Computed values

[HSE06] cubic pyrochlore Ta2Ca2O7, O-site H (next to 4 Ca), 1 of 28 replaced (remark: doubtful): net spin magnetic moment per cell = 0.000 Bohr magnetons, largest local magnetic moment (spin contribution) = 0.000 Bohr magnetons
[r2SCAN] intermetallic HfCoNiGa [F-43m, no. 216], Ga-site Ge, 1 of 8 replaced (remark: doubtful): net spin magnetic moment per cell = 16.42 Bohr magnetons
[r2SCAN+rVV10] MnMgTeO6 [P312, no. 149], neutral O-site vacancy, 27-atom host supercell (remark: not the ground state): net spin magnetic moment per cell = 9 Bohr magnetons, largest local magnetic moment (spin contribution) = 2.788 Bohr magnetons
[PBEsol] Sr4N2HBr [R-3m, no. 166], N-site C, 1 of 8 replaced: net spin magnetic moment per cell = 1 Bohr magnetons, largest local magnetic moment (spin contribution) = 0.666 Bohr magnetons
[r2SCAN] CuPN2 [I-42d], Ge substituting for N, 5% Ge: net spin magnetic moment per cell = 1 Bohr magnetons, largest local magnetic moment (spin contribution) = 0.117 Bohr magnetons
[PBEsol+SOC] wolframite-type TaGaO4, Ga-site Ag, 1 of 4 replaced: net spin magnetic moment per cell = 1.958 Bohr magnetons, largest local magnetic moment (spin contribution) = 0.721 Bohr magnetons, largest single-atom μ_orb (magnitude) = 0.103 Bohr magnetons
[r2SCAN+rVV10] magnesium indium chromium sulfide (Mg2InCr3S8) [R-3m, no. 166], Cr-site Ni, 1 of 6 replaced (remark: not the ground state): net spin magnetic moment per cell = 16 Bohr magnetons, largest local magnetic moment (spin contribution) = 2.913 Bohr magnetons
[r2SCAN] HfSiO4 [I4_1/amd, no. 141], Si-site In, 1 of 8 replaced: net spin magnetic moment per cell = 0.986 Bohr magnetons, largest local magnetic moment (spin contribution) = 0.099 Bohr magnetons
[PBEsol] potassium aluminum sulfide (KAlS2) [C2, no. 5], Al-site Sn (site 2 of 2), 1 of 8 replaced: net spin magnetic moment per cell = 1 Bohr magnetons, largest local magnetic moment (spin contribution) = 0.173 Bohr magnetons
[r2SCAN+D4] MgCd2SSe2 [Cm], Bi substituting for Se (site 4 of 4), 1 in 12: net spin magnetic moment per cell = 1 Bohr magnetons, largest local magnetic moment (spin contribution) = 0.296 Bohr magnetons
[rVV10] SnSSe [P63mc], Ga substituting for Sn, 1 in 8 (remark: doubtful: it relaxed to a cell whose proportions differ from the given one's by over 8%): net spin magnetic moment per cell = 0.217 Bohr magnetons, largest local magnetic moment (spin contribution) = 0.040 Bohr magnetons
[rVV10] zirconium sulfide (ZrS3) [P2_1/m, no. 11], S-site Cu (site 1 of 3), 1 of 24 replaced (remark: doubtful): net spin magnetic moment per cell = 0.333 Bohr magnetons, largest local magnetic moment (spin contribution) = 0.032 Bohr magnetons
[PBEsol] intermetallic FeCo7 [Fm-3m, no. 225], Fe-site Mn, 1 of 4 replaced (remark: doubtful): net spin magnetic moment per cell = 54.2 Bohr magnetons
[MS0] 3R beta-CuCNS [R3m], Mo substituting for Cu, 1 in 8: net spin magnetic moment per cell = 0.999 Bohr magnetons, largest local magnetic moment (spin contribution) = 0.520 Bohr magnetons
[r2SCAN] alpha-PbO2-type GeO2 [Pbcn, no. 60], Ge-site Be, 1 of 16 replaced: net spin magnetic moment per cell = 2 Bohr magnetons, largest local magnetic moment (spin contribution) = 0.449 Bohr magnetons
[PBEsol] Sr2B2S5 [P1], P substituting for S (site 5 of 5), 1 in 20: net spin magnetic moment per cell = 1 Bohr magnetons, largest local magnetic moment (spin contribution) = 0.233 Bohr magnetons
[LDA] Mg2C3 [C2/m], Ag substituting for Mg, 1 in 24 (remark: doubtful): net spin magnetic moment per cell = 0.003 Bohr magnetons, largest local magnetic moment (spin contribution) = 0.000 Bohr magnetons
[HSE06] CdAl2SnO6 [R3], Na substituting for Cd, 1 in 7 (remark: doubtful): net spin magnetic moment per cell = 1 Bohr magnetons
[rVV10] hexagonal HgO, Hg-site Co, 8.33% Co doping (remark: doubtful: the moment doesn't fit the electron count, so bands are partly filled on this k-mesh): net spin magnetic moment per cell = 3.261 Bohr magnetons, largest local magnetic moment (spin contribution) = 2.449 Bohr magnetons
[mBJ] zinc blende MgSe, Mg-site Cr, 12.5% Cr doping: net spin magnetic moment per cell = 4 Bohr magnetons, largest local magnetic moment (spin contribution) = 3.694 Bohr magnetons
[r2SCAN] MoCaSiO5 [C2/c, no. 15], Si-site In, 1 of 4 replaced: net spin magnetic moment per cell = 7 Bohr magnetons, largest local magnetic moment (spin contribution) = 1.153 Bohr magnetons
[OFR2] LaNaC2O6 [Pmc2_1, no. 26], C-site B (site 1 of 2), 1 of 8 replaced (remark: doubtful): net spin magnetic moment per cell = 1 Bohr magnetons
[PBEsol] Na2ScCrO4 [P2/m], Co substituting for Cr, 1 in 4: net spin magnetic moment per cell = 9 Bohr magnetons, largest local magnetic moment (spin contribution) = 2.517 Bohr magnetons
[PBEsol] chalcopyrite InCuS2 [I-42d, no. 122], Cu-site Hf, 1 of 8 replaced (remark: doubtful: the moment doesn't fit the electron count, so bands are partly filled on this k-mesh): net spin magnetic moment per cell = 0.554 Bohr magnetons, largest local magnetic moment (spin contribution) = 0.126 Bohr magnetons
[r2SCAN] Rb2GeF6 [P63mc], Ra substituting for Rb (site 1 of 2), 1 in 8 (remark: doubtful: the cell isn't fully relaxed): net spin magnetic moment per cell = 1 Bohr magnetons, largest local magnetic moment (spin contribution) = 0.285 Bohr magnetons
[r2SCAN] elpasolite CuNaK2F6, F-site O, 16.7% O doping: net spin magnetic moment per cell = 3 Bohr magnetons, largest local magnetic moment (spin contribution) = 1.121 Bohr magnetons
[LDA] Ca2TeO5 [C2/c, no. 15], neutral Te-site vacancy, 32-atom host supercell: net spin magnetic moment per cell = 2 Bohr magnetons, largest local magnetic moment (spin contribution) = 0.370 Bohr magnetons
[LDA+U] plutonium chloride (PuCl3) [P6_3/m, no. 176], neutral He interstitial, 24-atom host supercell: net spin magnetic moment per cell = 30 Bohr magnetons, largest local magnetic moment (spin contribution) = 4.722 Bohr magnetons
[PBEsol] strontium tin oxide (SrSnO3) [Imma, no. 74], Sn-site Ir, 1 of 6 replaced: net spin magnetic moment per cell = 1 Bohr magnetons, largest local magnetic moment (spin contribution) = 0.503 Bohr magnetons
[PBEsol] lanthanum yttrium lutetium oxide (La3Y2LuO9) [P3m1, no. 156], neutral Y-site vacancy (site 2 of 2), 45-atom host supercell: net spin magnetic moment per cell = 3 Bohr magnetons, largest local magnetic moment (spin contribution) = 0.238 Bohr magnetons
[r2SCAN+rVV10] SrH2PbO2Br2 [Cm, no. 8], O-site N (2-fold site), 1 of 16 replaced: net spin magnetic moment per cell = 1 Bohr magnetons
[TM] Ba2SrNBi [P2/m, no. 10], Bi-site Sn, 1 of 6 replaced (remark: doubtful): net spin magnetic moment per cell = 0.343 Bohr magnetons, largest local magnetic moment (spin contribution) = 0.052 Bohr magnetons